DFT results

IrLiTeO6 (space group P-31c), 193Ir Mössbauer resonance; r2SCAN; Ir Mössbauer isomer shift with respect to iridium metal 0.00 mm/s
ZrFeIrIn (space group F-43m), 193Ir Mössbauer spectrum; r2SCAN; Ir Mössbauer isomer shift with respect to iridium metal 0.42 mm/s